Simulation summary

When Ir(111) on SiC(11−20) (4H structure) is calculated with r²SCAN+rVV10, the equilibrium interfacial distance d0 is 2.00 Å.

When TiN(001) on LaAlO3(10−10) (rhombohedral perovskite structure) is calculated with r²SCAN+rVV10 (remark: this method failed a lab check: a work of adhesion's change between two substrates), the ideal work of separation is 1.01 J/m², the effective work of adhesion min(W_sep, 2γ_metal) is 1.01 J/m² and the wetting angle θ is 116 degrees.

We ran r²SCAN+rVV10 on Pnma ThSe2(100) on F-43m SiC(110) and found that its ideal work of separation is 1.38 J/m², its minimum interfacial distance is 2.03 Å and its interface dipole (ID) is 0.36 eV.

We ran dielectric-dependent PBE0 on amorphous MgO on a 4H-SiC substrate (remark: a learned potential made the glass) and found that its theoretical gate dielectric bandgap is 5.660 eV.

When amorphous Al2Hf2O7 on a 1L MoS2 substrate is calculated with r²SCAN with hybrid band edges (remark: a learned potential made the glass; this method failed its lab check), the conduction band discontinuity (Al2Hf2O7 relative to MoS2) is 2.344 eV and the valence band discontinuity (hole barrier) is 2.21 eV.

When a NiSi2/6H-SiC(0001) Schottky contact is calculated with r²SCAN with HSE06 band edges (remark: this method failed its lab check), the n-type barrier height is 0.84 eV and the p-type barrier height is 2.06 eV. Measurements on NiSi2 on SiC (6H) find a Schottky barrier for electrons of 0.4 eV (300 K, n-type, I-V).

We ran r²SCAN+rVV10 with HSE06 band edges on 2H-AgAlO2(10-10) covered by hexagonal VB2(10-12) (remark: this method failed a lab check: a barrier's change between two metals on one substrate) and found that its n-type barrier height is 0.79 eV and its p-type barrier height is 2.09 eV.

When cubic CdSe(100) covered by chalcopyrite ZnSnSb2(100), lattice match 3 is calculated with HSE (remark: not checked against measurements), the VBO (ZnSnSb2 relative to CdSe) is 1.88 eV and the CBO (ZnSnSb2 relative to CdSe) is 0.86 eV.

When an ilmenite-type CaSnO3(10-14)/cubic La2O3(110) junction is calculated with r²SCAN+rVV10, the ideal work of separation is 1.51 J/m², the minimum interfacial distance is 2.05 Å and the interface dipole (ID) is 1.90 eV.

When a B2 YAg(100)/β-In2S3(001) junction is calculated with r²SCAN+rVV10 (remark: this method failed a lab check: work of separation), the ideal work of separation is 3.08 J/m².

We ran HSE06 + spin-orbit coupling on the InGaAs (In fraction 0.125)/MgS heterojunction, (110) orientation, at the in-plane lattice constant of GaAs and found that its VBO (In0.125Ga0.875As relative to MgS) is 2.727 eV, its theoretical band gap Eg of In0.125Ga0.875As is 1.108 eV and its theoretical band gap Eg of MgS is 4.532 eV.

We ran HSE on cubic InP(100) covered by zinc-blende ZnTe(100), lattice match 2 and found that its VBO (ZnTe relative to InP) is 0.65 eV.

We ran r²SCAN+rVV10 on a tetragonal CdZnTe2(100) [zincblende (110)]/orthorhombic BaH2(001) junction and found that its ideal work of separation is 0.71 J/m², its minimum interfacial distance is 1.83 Å and its interface dipole (ID) is 2.16 eV.

We ran r²SCAN+rVV10 on F-43m CdSe(110) on R3m GeTe(11-20) and found that its ideal work of separation is 0.67 J/m², its minimum interfacial distance is 2.76 Å and its interface dipole (ID) is -0.05 eV.

We ran r²SCAN on a Cu3Se2/InGaP2(001) Schottky contact and found that its energy per unit interface area is 0.25 J/m².

When P4/nmm BaHfN2(001) on R-3m GaGeTe(0001) is calculated with r²SCAN+rVV10, the ideal work of separation is 0.38 J/m², the minimum interfacial distance is 3.62 Å and the interface dipole (ID) is -1.82 eV.

When the In0.0625Al0.375Ga0.5625P/Al0.625Ga0.375As0.75P0.25 heterojunction, (001) orientation, at the in-plane lattice constant of GaAs is calculated with HSE06 + spin-orbit coupling, the CBO (Al0.625Ga0.375As0.75P0.25 relative to In0.0625Al0.375Ga0.5625P) is 0.179 eV, the VBO (In0.0625Al0.375Ga0.5625P relative to Al0.625Ga0.375As0.75P0.25) is -0.094 eV, the theoretical band gap Eg of In0.0625Al0.375Ga0.5625P is 1.829 eV and the theoretical band gap Eg of Al0.625Ga0.375As0.75P0.25 is 1.914 eV.

When a Nb2Se3/GaN(000-1) Schottky contact is calculated with r²SCAN, the energy per unit interface area is 1.40 J/m².

When an orthorhombic ScGe(111)/orthorhombic YF3(010) junction is calculated with r²SCAN+rVV10, the minimum interfacial distance is 2.11 Å and the interface dipole (ID) is 0.68 eV.

We ran r²SCAN+rVV10 on a sulvanite-type Cu3VSe4(110)/tetragonal CdZnTe2(100) [zincblende (110)] junction and found that its ideal work of separation is 0.51 J/m², its minimum interfacial distance is 2.47 Å and its interface dipole (ID) is 0.58 eV.

We ran r²SCAN+rVV10 on Re(0001) on SnO2(100) (rutile structure) (remark: the interface didn't stay intact) and found that its equilibrium interfacial distance d0 is 1.23 Å.

When a Pt3Sn/diamond(100) Schottky contact is calculated with r²SCAN with HSE06 band edges (remark: this method failed its lab check), the n-type barrier height is 4.41 eV and the p-type barrier height is 0.88 eV.

We ran r²SCAN+rVV10 on Im-3m Fe(100) on I-42d AgGaS2(101) and found that its minimum interfacial distance is 2.29 Å and its interface dipole (ID) is -1.38 eV.

We ran r²SCAN on an Ag/BP(110) Schottky contact and found that its energy per unit interface area is 1.88 J/m².